Simulation summary

EuHNiSb in P3m1, trigonal by r²SCAN => net magnetic moment 0.00 μB/atom
Ce3Cu4Ge4 in Immm, orthorhombic by r²SCAN => plasma frequency 1.63 eV, rms Fermi velocity 1.69 ×10⁵ m/s, resistivity times mean free path 40.5 ×10⁻¹⁶ Ω m², lowest plasma frequency 1.20 eV, highest plasma frequency 1.98 eV, resistivity times mean free path along best axis 31.6 ×10⁻¹⁶ Ω m²
CaHgPb in P63/mmc by r²SCAN => mean Bader basin volume (Ca) 16.2 Å³, mean Bader basin volume (Hg) 32.3 Å³, mean Bader basin volume (Pb) 36.9 Å³
CuIr6Ru in P4/mmm, tetragonal by r²SCAN => absorption of a small sphere in water (400 to 700 nm) 7.0 μm²/μm³, absorption of a small sphere in water (700 to 1350 nm) 1.5 μm²/μm³